We ran r2SCAN ΔSCF on r2SCAN+rVV10 geometries on a surface Ir atom (bonded to 9 Ir, and to C and Al of the adsorbate; 0.2 Å above the adsorbate-free surface's top heavy atom) beside intact adsorbed AlMe2(OiPr) on pristine Ir(111) (surface coverage 0.98 nm⁻²) (remark: its lab check passed, but had no case like this; partly dissociated, with a bond stretched by over 18%) and found that its Ir 4f7/2 core-level binding energy relative to EF (calibrated against one experimental peak) is 60.55 eV, its XPS chemical shift of Ir 4f7/2 from the substrate component is -0.26 eV, its initial-state part of BE(Ir 4f7/2) − BE(substrate Ir 4f7/2) is -0.45 eV and its final-state component of the Ir 4f7/2 CLS (referenced to the substrate line) is 0.19 eV. We ran ωB97X-D3(BJ) on the transition state for the gas-phase ligand-exchange reaction In(CH3)3 + SiH2Cl2 → In(CH3)2Cl + SiH2ClCH3 (via the spin-singlet route) and found that its breaking In–C bond length is 2.50 Å, its order of the breaking indium-carbon bond from Mayer analysis is 0.32, its breaking Si–Cl bond length is 2.24 Å, its order of the breaking silicon-chlorine bond from Mayer analysis is 0.75, its In-Cl distance (forming bond) is 2.53 Å and its Mayer bond order (MBO) of the In–Cl bond being formed is 0.45. We ran CCSD(T)//PBE0-D3(BJ) on the gas-phase reaction Zr(SMe)4 → Zr(SMe)3 + SMe (remark: not checked against measurements) and found that its bond strength as the dissociation enthalpy at T = 298 K is 356.2 kJ mol⁻¹. When the reaction SiHCl* → SiCl* + H* on Rh(211) is calculated with r2SCAN+rVV10//rev-vdW-DF2 (remark: not checked against measurements; the slab's lower magnetic state isn't used), the reaction energy E_rxn, non-interacting separate adsorbates is -1.26 eV. When an S atom (bonded to 2 H, and to Ru of the surface) of intact adsorbed H2S on (2×2)-O/Ru(0001) (0.25 ML, hcp hollow) (surface coverage 0.99 nm⁻²) is calculated with PBEsol ΔSCF on r2SCAN+rVV10 geometries (remark: not checked against measurements), the S 2p3/2 BE shift from S with 2 bonded H neighbors in H2S vapor (WF of the adsorbate-free surface added) is -1.20 eV. When a peroxide center from intrinsic hole trapping (q = +2) in amorphous indium-gallium-zinc oxide with a metal atom ratio of 3:1:1 (on atoms within a few Å of an O site at the top of the valence band, originally bonded to Zn at 1.98 Å, Ga at 2.01 Å, In at 2.14 Å, In at 2.27 Å) is calculated with DD-PBE0 (remark: a learned potential made the glass; not checked against measurements, and a related check on crystals missed; one site in one model), the E_CBM - E(0/2+) is 1.62 eV and the E(0/2+) - E_VBM is 1.29 eV. When the gas-phase dissociative electron attachment e⁻ + MeOH → CH3⁻ + OH (parent molecule: methanol) is calculated with B2GP-PLYP-D3(BJ)//ωB97X-D3(BJ) (remark: not checked against measurements), the thermochemical threshold Eth(0 K) is 3.84 eV. When the reaction CH2C(O)CHC(CH2)O* → CH2C(O)CHC(CH)O* + H* on Pt(111) is calculated with optB88-vdW//rev-vdW-DF2 (remark: not checked against measurements), the reaction energy E_rxn, non-interacting separate adsorbates is 0.23 eV. When an N atom (in C9H24HfN3; bonded to 2 C and Hf) of the adsorbed product of the step O-H* + Hf(NEtMe)4 → O-Hf(NEtMe)3* + HNEtMe on HfO2(-111) (monoclinic, hydroxylated, 2.3 terminal OH nm⁻² + 2.3 bridging OH nm⁻²) (surface coverage 0.76 nm⁻²) is calculated with HSE06 ΔSCF on r2SCAN+rVV10 geometries (remark: its lab check passed, but had no case like this; the product may have lower forms), the nitrogen 1s ionisation energy referred to the adsorbate-free surface's vacuum level after calibration against a single measured line is 402.61 eV. When dissociative electron attachment to gas-phase SiCl3(NCO) yielding SiCl2(NCO)⁻ + Cl is calculated with r2SCAN-D4//ωB97X-D3(BJ) (remark: not checked against measurements), the thermochemical threshold Eth(0 K) is 1.95 eV. When AlHCl(a) → AlCl(a) + H(a) on CoAl(110)-Al/Co is calculated with rev-vdW-DF2 (remark: this method puts whole depositions too far uphill), the reaction energy E_rxn, non-interacting separate adsorbates is -0.17 eV. When the reaction Ni(acac)* → Ni* + acac* on Ni/Si-terminated NiSi(111) (acac: acetylacetonate) is calculated with rev-vdW-DF2 (remark: the barrier may be far too high, as the path may not begin at the reactant's lowest pose), the transition-state Ni–O bond length for the bond being broken is 3.15 Å, the magnitude of the TS imaginary frequency with the slab atoms held fixed is 56 1/cm, the Q_ads^TS (Bader, net) is -1.17 e and the ZPE(TS) − ZPE(reactant state) is 0.01 eV. When a Ga atom (neighbours O at 1.82, 1.84, 1.86 and 2.20 Å; nearest metal Ga at 2.89 Å; 2.19 Å from the defect) at an O vacancy (charge +1; the missing O was bonded to 3 Ga; nearest metals Ga at 1.9 Å, Ga at 2.2 Å, Ga at 2.2 Å, Ga at 3.3 Å and In at 3.3 Å) in indium gallium oxide (amorphous, 1 In per 1 Ga) is calculated with HSE06 on r2SCAN geometries (remark: not checked against measurements; a learned potential made the glass; it may ionize in a larger cell; this method's Ga and In couplings were 30 to 70% too small in two measured radicals; the isotropic part lacks core polarization; this form is never the stable one in HSE06), the ⁶⁹Ga isotropic hyperfine coupling constant is 198 MHz, the principal value of A(⁶⁹Ga) with the smallest magnitude is 189 MHz, the intermediate-magnitude principal component of the gallium-69 hyperfine interaction is 189 MHz and the ⁶⁹Ga hyperfine coupling Azz (largest-magnitude principal value) is 218 MHz. We ran PBE0-D3(BJ) on gaseous AlFCl2 and found that its molecular dipole moment is 0.49 D, its HOMO level is -9.66 eV, its theoretical energy difference between the LUMO and the HOMO is 8.11 eV, its zero-point vibrational energy (ZPVE) is 15.2 kJ mol⁻¹, its standard entropy S° at 298 K is 311 J/(mol K) and its harmonic wavenumber of the strongest infrared band is 636 1/cm. We ran RPBE//rev-vdW-DF2 on CH3C(CH2)NCCH2* dissociation to CH3C(CH2)N* + CH2C* on NiSi2(111)-Si (remark: not checked against measurements) and found that its reaction energy E_rxn, non-interacting separate adsorbates is 0.30 eV. We ran RPBE on CrB-type VB [Cmcm] (remark: not checked against measurements) and found that its λ is 0.191, its transport electron-phonon coupling constant λtr along a is 0.187, its transport electron-phonon coupling constant λtr along b is 0.195, its transport electron-phonon coupling constant λtr along c is 0.192 and its ω_log is 41.0 meV.